First-principles data

1. SnSb2O6 (space group C2/c): DFT-PBEsol volume 12.8 Å^3/atom
2. LiZnSBr (space group P3m1): DFT (r2SCAN) theoretical density 3.521 g cm⁻³, mean nearest-neighbor separation 2.381 angstrom, length of lattice vector a 3.885 angstrom, c-axis lattice parameter 6.648 angstrom, mean distance between the zinc site and the 4 closest atoms 2.390 angstrom